{"formula": "Ga2O3 (amorphous)", "case": "O atom (bonded to 3 Ga at 1.87 to 1.97 Å), sample 8, generated by quenching, no defect introduced", "xc": "r2SCAN", "remark": "such values missed their lab check; a learned potential made the glass", "¹⁷O quadrupole coupling constant (C_Q) [MHz]": 5.61, "EFG tensor asymmetry": 0.56}
{"formula": "amorphous In-Ga-Zn-O (In:Ga:Zn = 2:1:3)", "case": "O atom (bonded to 1 In, 1 Ga and 1 Zn; 3.79 Å from the defect) (the lower in coupling of 2 such) at interstitial H (charge +1; as a hydroxyl; nearest metals Zn at 2.5 Å, Zn at 2.5 Å, Zn at 2.6 Å, In at 2.7 Å and In at 3.2 Å)", "xc": "r2SCAN", "remark": "such values missed their lab check; a learned potential made the glass; includes a lasting rearrangement of the glass", "¹⁷O quadrupole coupling constant (C_Q) [MHz]": 4.80, "EFG tensor asymmetry": 0.34}
{"formula": "amorphous Ga-Zn oxide (Ga:Zn = 1:1)", "case": "O atom (bonded to 1 Ga and 2 Zn; 3.70 Å from the defect) at an O vacancy holding one H (charge +1; as H on metal; the missing O was bonded to 1 Ga and 3 Zn; nearest metals Zn at 2.0 Å, Zn at 2.0 Å, Ga at 2.1 Å, Zn at 2.1 Å and Ga at 3.2 Å)", "xc": "HSE06 on r²SCAN geometries", "remark": "such values missed their lab check; a learned potential made the glass", "¹⁷O quadrupole coupling constant (C_Q) [MHz]": 3.13}
{"formula": "a-InGaO (In:Ga = 2:1)", "case": "O atom (bonded to 3 In and 1 Ga; 2.79 Å from the defect) at interstitial H (charge -1; as H on metal; nearest metals In at 1.8 Å, Ga at 2.5 Å, Ga at 2.8 Å, Ga at 2.9 Å and Ga at 3.0 Å)", "xc": "HSE06 on r²SCAN geometries", "remark": "such values missed their lab check; a learned potential made the glass; usually not the lowest form at this charge; includes a lasting rearrangement of the glass; the sign means little, as η is near 1", "¹⁷O quadrupole coupling constant (C_Q) [MHz]": -2.70}
{"formula": "a-InGaO (In:Ga = 1:1)", "case": "O atom (bonded to 1 In and 2 Ga; 3.72 Å from the defect) (the lower in coupling of 2 such) at interstitial H (charge -1; as a hydroxyl; nearest metals In at 2.4 Å, Ga at 2.6 Å, In at 2.8 Å, Ga at 3.1 Å and Ga at 3.3 Å)", "xc": "HSE06 on r²SCAN geometries", "remark": "such values missed their lab check; a learned potential made the glass; metals trap two of the electrons, and in HSE06 such forms are almost never as stable as charge +1", "¹⁷O quadrupole coupling constant (C_Q) [MHz]": 4.28}
{"formula": "amorphous In-Ga-Zn oxide (In:Ga:Zn = 1:4:1)", "case": "O atom (bonded to 3 Ga at 1.84 to 1.91 Å) (the 3rd highest in coupling of 3 such), defect-free, quenched sample 4", "xc": "HSE06 on r²SCAN geometries", "remark": "such values missed their lab check; a learned potential made the glass", "¹⁷O quadrupole coupling constant (C_Q) [MHz]": 4.13}
{"formula": "a-InGaO (In:Ga = 1:2)", "case": "O atom (bonded to 4 In; 3.25 Å from the defect) at interstitial H (charge +1; as a hydroxyl; nearest metals Ga at 2.3 Å, In at 2.4 Å, In at 2.6 Å, Ga at 2.7 Å and In at 2.9 Å)", "xc": "HSE06 on r²SCAN geometries", "remark": "such values missed their lab check; a learned potential made the glass", "¹⁷O quadrupole coupling constant (C_Q) [MHz]": -3.12}
{"formula": "a-GaZnO (Ga:Zn = 2:1)", "case": "O atom (bonded to 3 Ga; 3.52 Å from the defect) at an O vacancy (charge +2; the missing O was bonded to 2 Ga and 1 Zn; nearest metals Ga at 1.9 Å, Ga at 2.1 Å, Zn at 2.5 Å, Ga at 3.4 Å and Ga at 3.5 Å)", "xc": "LAK on r²SCAN geometries", "remark": "such values missed their lab check; a learned potential made the glass", "¹⁷O quadrupole coupling constant (C_Q) [MHz]": 4.88}